N adatom on Si-precovered (15.6 per nm²), Si-terminated NbSi₂(10-12), cell cross-section 1.53 nm^2 by optB88-vdW//rev-vdW-DF2 (remark: the same calculation in rev-vdW-DF2 missed its lab check on clean surfaces; the surface itself rearranges; the layer rearranges into a lower form than its reference; the layer has a lower arrangement that the search missed; the layer is metastable) → formation energy (against NH3(g) and H2(g)) -0.07 eV, change in adsorption energy from the clean surface (positive if weaker) 0.46 eV
β-Si3N4(10-10) with 4.5 NH2 and 4.5 NH per nm², C atom (bonded to 3 H and Al; C-Al 1.96 Å) of intact adsorbed AlMe2Cl, coverage 0.76 per nm² by HSE06 ΔSCF on r2SCAN+rVV10 geometries (remark: its lab check passed, but had no case like this) → core-level C 1s binding energy (from the vacuum level of the adsorbate-free surface, calibrated to one measured line) 287.71 eV
product complex of the gas-phase reaction Si(CH3)3(NHSi(CH3)3) + Si(NH2)(OSiH3)3 → Si(CH3)3(NH2) + Si(CH3)3(NHSi(OSiH3)3), singlet; second reactant: a molecular model of an amino group on oxide; surface modeled: silicon oxynitride by PW6B95-D3(BJ)//ωB97X-D3(BJ) (remark: not checked against measurements) → enthalpy at 298 K relative to the separated reactants -42.5 kJ/mol
argutite (germania), C substitutional on O, orientation-averaged, 1E20 defects/cm3, defect charge -1 e, 1 unpaired e⁻, free-carrier scattering not included by HSE06 (partly with r2SCAN force constants) + T-matrix and Boltzmann transport (remark: the same calculation in r2SCAN missed its lab check on dopants that give free carriers; the defect's scattering is probably a little low; leaves out scattering by the defect's spin or reorientation) → lattice thermal conductivity at 300 K (free paths limited by boundaries to 20 nm) 14.2 W/(m K), lattice thermal conductivity at 300 K (free paths limited by boundaries to 100 nm) 25.3 W/(m K), lattice thermal conductivity at 300 K (free paths limited by boundaries to 1000 nm) 38.8 W/(m K)
magnesium aluminate (Fd-3m), spinel, uniaxial-stress tension along [110] by r2SCAN → strain energy (at 1% tensile strain) 0.8 meV/atom, strain energy (at 2.5% tensile strain) 5.0 meV/atom, strain energy (at 5% tensile strain) 18.9 meV/atom, strain energy (at 7.5% tensile strain) 40.1 meV/atom, strain energy (at 10% tensile strain) 66.8 meV/atom, strain energy (at 12.5% tensile strain) 97.1 meV/atom
hydroxylated (-111) surface of monoclinic HfO₂ with 2.3 terminal OH/nm² and 2.3 bridging OH/nm², band of the antisymmetric Hf-O stretch of O bonded to three Hf and Ru (the higher in wavenumber of 2 such; one mode per cell) at the reacting site after the step O-H* + RuCp2 → O-Ru(C5H5)* + CpH, supercell cross-section 1.3 nm² by PBEsol (remark: not checked against measurements; the product may have lower forms; less sure, as it couples to atoms that were held; rough, from few k-points) → infrared intensity (per cell, summed over both in-plane directions) 470 km/mol
gas-phase ligand exchange Ir(acac)(cod) + AlCl3 → Ir(cod)Cl + Al(acac)Cl2, acac: acetylacetonate, cod: 1,5-cyclooctadiene by r2SCAN-D4//ωB97X-D3(BJ) (remark: not checked against measurements; a lower saddle may exist) → transition-state enthalpy at 298 K (relative to the separated reactants, singlet path, step 1 of 2) -13.4 kJ/mol
hydroxylated (001) surface of monoclinic ZrO₂ with 7.5 bridging OH groups per nm², C atom (in C3H9Si; bonded to 3 H and Si; one of 3 alike) of reacted SiMe3Cl (split into C3H9Si (on O) and Cl (on Zr)), coverage 0.93 × 10¹⁴ cm⁻² by PBEsol ΔSCF on r2SCAN+rVV10 geometries (remark: its lab check passed, but had no case like this; other products may be lower) → core-level C 1s binding energy (from the vacuum level of the adsorbate-free surface, calibrated to one measured line) 288.77 eV
antipolar orthorhombic (Pbca) Hf0.5Zr0.5O2 with N on 3.12% of the anion sites and compensating vacancies on 1.56% of the O sites, clamped to the polar phase's (111) plane at -2% biaxial strain, in its own lowest orientation, one quasi-random Hf16Zr16O61N2 cell by r2SCAN+rVV10 (remark: not checked against measurements) → energy relative to the polar Pca21 film -15.1 meV per formula unit
one Pt adatom on H/Si(100)-(2×1) with H–Si–Si–H dimers by r2SCAN+rVV10 (remark: this method missed its lab check on barriers; the adatom is metastable, as it's lower once it enters or rearranges the surface; it may sink or react before it hops) → hopping diffusion barrier in the easiest direction 0.350 eV, hopping diffusion barrier in the second easiest direction 0.821 eV
interstitial H near the interface of HfO₂/SiO₂ on Si(001), at 4.8 Å from interface 2 into a-HfO₂ (first SiO₂/a-HfO₂ interface), q = +1: bonded to 1 O, q = -1: bonded to 3 Hf by TASK (remark: one site in one model; the H stays a proton, with its electrons on the stack's own atoms; the same calculation in HSE06 missed its lab check) → effective correlation energy U (charge 0) -2.98 eV
anatase TiO2 (I41/amd), Mg on Ti's site, net spin 1 μB at charge -1 and 0 μB at charge -2 by DD-r2SCAN (remark: one charge is never the lowest (negative U); from an extrapolated curve; such barriers missed their lab check, and real ones can be far lower) → Marcus capture barrier (electron capture at charge -1) 0.32 eV
B-Nb2O5 (C2/c), Cr on Nb's site by DD-RSH-CAM (remark: a further charge may be stable; this method missed its lab check) → lowest stable charge -2 e
amorphous In-Ga oxide (In:Ga = 1:5), O atom (bonded to 3 Ga; 3.33 Å from the defect) at interstitial H (charge +1; as a hydroxyl; nearest metals Ga at 2.5 Å, Ga at 2.6 Å, In at 2.8 Å, Ga at 2.8 Å and In at 2.9 Å) by HSE06 on r2SCAN geometries (remark: such values missed their lab check; a learned potential made the glass) → quadrupole coupling C_Q of ¹⁷O 5.81 MHz
hydroxylated bixbyite In₂O₃(111) surface with a bridging OH density of 3.4 nm⁻², reaction O-H* + InBr3 → O-InBr2* + HBr (first ligand exchange), periodic surface cell, 1.78 nm² by RPBE//r2SCAN+rVV10 (remark: not checked against measurements) → adsorption energy before reaction (negative if bound) -0.76 eV, reaction energy (from the separated reactants to the separated products) 0.46 eV, reaction energy (from the separated reactants to the separated products, at the best site found) 0.20 eV, reaction energy (from the separated reactants to the adsorbed products, before desorption) 0.53 eV, desorption energy of the gaseous product -0.07 eV
Si₃H₈* → SiH₃SiHSiH₃* + H* on the Si-terminated TaSi₂(10-12) surface with 3.9 N(CH₃)₂/nm² preadsorbed, cell cross-section 1.53 nm^2 by harmonic transition-state theory on RPBE//rev-vdW-DF2 (remark: an adsorbed state may be short-lived; it may split as it lands; the saddle has no imaginary mode on a rigid slab; the layer rearranges into a higher form than its reference, and a lower one may exist; the saddle is mainly another motion than the bond's breaking; the reactant is unbound in this method, so this means little) → log10 of the forward rate constant in s⁻¹ (200 °C) -9.7, log10 of the forward rate constant in s⁻¹ (300 °C) -6.4, log10 of the forward rate constant in s⁻¹ (400 °C) -4.1